DFT results

Compound, Space group, Case, Method, Result, experiment
NiTi(PO4)2, R3, -, r2SCAN+U, highest magnetic moment on any atom 1.76 μB; Js 0.00 T; energy of the lowest non-ferromagnetic order relative to the ferromagnetic state -2 meV per magnetic atom, -
Ta3MoS6, "P6322, hexagonal", -, r2SCAN+D4, shear modulus 86 GPa; Young's modulus (Y) 208 GPa, -
Co2Cr3O12, "P21/c, monoclinic", -, HSE06 hybrid DFT, calculated smallest direct gap 3.02 eV, -
GeTa4O12, "I-4, tetragonal", neutral vacant oxygen site, r2SCAN meta-GGA, M_tot(with vacancy) − M_tot(pristine) 0.00 μB, -
Cd14SnTe16, Cm, -, r2SCAN+rVV10, magnetic moment per atom 0.00 μ_B/atom, -
Ti2RuIr2GeSi, "I212121, orthorhombic", -, r2SCAN meta-GGA, magnetic moment per atom 0.00 μ_B/atom, -
Ba2Sr2NiFeMo2O12, "Pmmm, orthorhombic", -, r2SCAN meta-GGA, K0 156 GPa, -
Tl3Sc(AsO4)4, C2/m, -, r2SCAN+rVV10, formation energy from the elements -1.49 eV per atom, -
WB4, P63/mmc, (20-21) surface, r2SCAN meta-GGA, WF 5.25 eV, -
antiperovskite Mg3SbN, -, -, r2SCAN meta-GGA, formation energy from the elements -0.76 eV per atom, -
Ca9CdO10, "Cmmm, orthorhombic", -, r2SCAN meta-GGA, crystallographic density Dx 3.84 g/cm^3; signed distance to the hull of all other phases (positive above) 1 meV/atom; E_coh 5.44 eV per atom, -
Hg2Mo3Br8, "P-1, triclinic", -, r2SCAN+rVV10, formation energy from the elements -0.65 eV per atom, -
Pd2PtAl6(1 0 1) surface, "Immm, orthorhombic", -, PET-MAD, "E_ads(H2O, molecular) (MLIP energies and geometries) -0.73 eV", -
tungsten trioxide, "P212121, orthorhombic", -, r2SCAN+U, crystallographic density Dx 5.71 g/cm^3; signed distance to the hull of all other phases (positive above) 25 meV/atom, "WO3 (P21/c): density = 7.16 g/cm³ (crystalline, approximate)"
ScTaMnFeSi2, "Pmc21, orthorhombic", -, r2SCAN meta-GGA, crystallographic density Dx 7.41 g/cm^3; signed distance to the hull of all other phases (positive above) 20 meV/atom; E_coh 5.45 eV per atom; DOS at the Fermi level 0.45 per eV per atom, -
LiMg2Cu3, P63/mmc, -, r2SCAN meta-GGA, magnetic moment per atom 0.00 μ_B/atom, -
Hg2Zn5Al2Se6S4, "P-4m2, tetragonal", -, r2SCAN+rVV10, formation energy from the elements -0.75 eV per atom, -
VFeB6, "Pmn21, orthorhombic", -, r2SCAN meta-GGA, shear modulus 223 GPa; Young's modulus (Y) 530 GPa, -
In7As5Te3, "Cm, monoclinic", -, "the study of doping limits (r2SCAN+rVV10, against HSE06's band edges)", CBM energy minus n-type Fermi-level pinning energy -0.37 eV; EF − EV at the p-type doping limit 0.81 eV, -
TlCu2Se2, I4/mmm, (105) surface, r2SCAN meta-GGA, WF 4.66 eV, -
Ba3ScHfZrO8F, Imma, -, HSE06 hybrid DFT, average volume per atom 14.6 Å³/atom, -
AgCu2AsS4, "Pmn21, orthorhombic", -, HSE06 hybrid DFT, calculated smallest direct gap 1.55 eV; calculated band gap with SOC 1.54 eV; crystallographic density Dx 4.59 g/cm^3; signed distance to the hull of all other phases (positive above) -1 meV/atom, -
NaAlS2, "I-42d, tetragonal", -, r2SCAN meta-GGA, magnetic moment per atom 0.00 μ_B/atom, -
Hg2ZnS3, Cmc21, -, r2SCAN meta-GGA, average volume per atom 23.6 Å³/atom, -